[DFT-LDA] monoclinic CdHg2ZnTeS3 (Cm, monoclinic): calculated band gap Eg = 0.00 eV
[HSE] tetragonal BaSrTe2 (P4/mmm, tetragonal): calculated band gap Eg = 2.40 eV
[GGA-PBEsol] Ca3SeC3 (P-6m2): calculated band gap Eg = 1.08 eV
[HSE] orthorhombic TiTaMo3 (Fmm2, orthorhombic): calculated band gap Eg = 0.00 eV
[MN15-L] monoclinic TlLiCd3O4 (Cm, monoclinic): calculated band gap Eg = 1.56 eV
[r²SCAN] trigonal Hf3PtZn2 (P-3m1, trigonal): calculated band gap Eg = 0.00 eV
[r²SCAN] tetragonal MgHg2ZnTe4 (P-4m2, tetragonal), lattice fixed to that of CdHg2ZnTe4: calculated band gap Eg = 0.70 eV
[HSE06+D3] monoclinic Hf2ZrS4Se2 (Cm, monoclinic): calculated band gap Eg = 1.57 eV
[rev-vdW-DF2] Ti2RuMoN4 (P-6m2): calculated band gap Eg = 0.00 eV
[HSE] monoclinic In2AlPTe3 (Cm, monoclinic): calculated band gap Eg = 0.71 eV
[r²SCAN] orthorhombic Fe2BC (Amm2, orthorhombic): calculated band gap Eg = 0.00 eV
[MS1] rhombohedral PbHg3ZnS5 (R3m, rhombohedral): calculated band gap Eg = 0.33 eV